First-principles data

HISS gives the (110) surface of MnBiO4 (I41/amd) (5.1 Å film) an electron affinity of 5.22 eV.